DFT results

Q: What does r2SCAN give for Au3LaZn9 (space group C2/m)?
A: The permittivity at 633 nm (ε1) is -13 and the permittivity at 633 nm (ε2) is 18.

Q: What does r2SCAN give for La3RhRu (space group P21/c)?
A: The nearest neighbours (La–Ru) is 2.72 Å and the nearest neighbours (La–Rh) is 2.92 Å.

Q: What does r²SCAN+U give for Ba2MoO6Ti (space group I4/mmm)?
A: The shear modulus is 92.9 GPa, the Young's modulus is 237 GPa, the Poisson ratio is 0.28, the density is 6.47 g/cm³, the hydrostatic bulk modulus is 176 GPa and the universal anisotropy index is 0.24.

Q: What does r2SCAN give for Na3Np2S6Sr (space group C2/m)?
A: The magnetisation is 0.28 T and the spin polarisation at Fermi level is 100 %.